{"formula": "F2OPb2", "sg": "C2/m, No. 12", "case": "on the lattice of Sn2OF2", "xc": "r²SCAN+rVV10", "me* [m_e]": 0.53}
{"formula": "AlAs3In3Sb", "sg": "Pmm2, No. 25", "xc": "PET-MAD-S 1.6 (machine-learned potential)", "incompressibility [GPa]": 54}
{"formula": "GeIr4Pd4Si7", "sg": "Pm, No. 6", "case": "+3% shear strain between [010] and [001]", "xc": "DFT-r2SCAN", "DOS within ~0.4 eV of EF [states/eV per atom]": 0.213, "strain-induced change in total energy [meV per atom]": 3.417, "shear stress τ [GPa]": 2.471}
{"formula": "SnGeO4", "sg": "P21/c", "case": "+0.5% biaxial strain in the (001) plane", "xc": "HSE06@PBE", "calculated direct gap Eg,dir [eV]": 2.387}
{"formula": "ZnSe", "sg": "P4/nmm", "xc": "GW (G0W0@PBEsol)", "calculated energy gap [eV]": 2.5, "expt.": "ZnSe (F-43m): band gap = 2.58 eV (298 K, direct)"}
{"formula": "O8Si3Sn", "sg": "C2, No. 5", "case": "on the lattice of GeSi3O8", "xc": "DFT-PBE", "me* [m_e]": 0.72}
{"formula": "Zr4S7Se", "sg": "R3m", "xc": "DFT-PBE", "crystallographic density Dx [g/cm3]": 3.797, "mean nearest-neighbour distance [Å]": 2.585, "unit-cell edge length a [Å]": 7.475, "lattice constant c [Å]": 18.12, "average distance from the Zr site to its 6 nearest neighbors [Å]": 2.593}
{"formula": "CuAu-I ordered As2GaIn", "case": "+1.5% biaxial strain in the (001) plane", "xc": "PET-MAD-S 1.6 (machine-learned potential)", "min. optical phonon freq. at Γ (imag. as negative) [cm-1]": 68.35}
{"formula": "Ge3N8Si3", "sg": "Cc, No. 9", "xc": "DFT-PBE", "calculated direct gap Eg,dir [eV]": 3.323}
{"formula": "Cd2MgSe3", "sg": "P21, No. 4", "case": "-0.5% uniaxial strain along [010]", "xc": "DFT-r2SCAN", "maximum first-shell bond length around cadmium [Å]": 2.661, "average Poisson strain [%]": 0.176}
{"formula": "Cu2S", "sg": "F-43m", "case": "on the lattice of Cu2Se", "xc": "DFT-PBEsol", "remark": "doubtful", "DOS within ~0.2 eV of EF [states/eV per atom]": 0.088}
{"formula": "CNTa2", "sg": "Cm, No. 8", "xc": "DFT-PBEsol", "calculated energy gap [eV]": 0.0}
{"formula": "Hf3WO8", "sg": "P-4m2", "xc": "DFT-PBEsol", "E_f [eV atom⁻¹]": -3.0}
{"formula": "Zr2InC MAX phase", "sg": "P63/mmc", "case": "-1.5% biaxial strain in the (0001) plane", "xc": "DFT-r2SCAN", "V/N [Å³/atom]": 18}
{"formula": "GeN4Pb2Si", "sg": "P3m1, No. 156", "case": "+2% biaxial strain in the (0001) plane", "xc": "PBE+D3(BJ)", "V/N [Å³/atom]": 16}
{"formula": "MoReSe4", "case": "sheet, +1.5% biaxial strain in its plane", "xc": "PET-OMat-S (machine-learned potential)", "strain-induced change in total energy [meV per atom]": 4.225, "mean in-plane stress (σxx + σyy)/2 (negative in compression) [N/m]": 1.452}